Simulation summary

Compound; Symmetry; Method; Result
PtPd2Ta; P4/mmm, #123; DFT-PBEsol; "density of states within about 0.2 eV of the Fermi level 1.439 states/eV per atom; mean Fermi velocity 2.242 10⁵ m/s; shear modulus (Hill average) 67.31 GPa; Young's modulus (Hill average) 185.4 GPa; elastic constant C11 348.3 GPa; elastic constant C12 220.4 GPa"
CdAu2Al; P4/mmm; optB86b-vdW; "density of states within about 0.2 eV of the Fermi level 0.258 states/eV per atom; mean Fermi velocity 11.81 10⁵ m/s"
Au5Ti; Cmmm, #65; AM05; "density of states within about 0.2 eV of the Fermi level 0.789 states/eV per atom; spin polarisation near the Fermi level 26.91 %; largest spin moment on one atom 0.441 μB"
Zn2Pd3Mo; P4/mmm, #123; GAM; density of states within about 0.2 eV of the Fermi level 0.517 states/eV per atom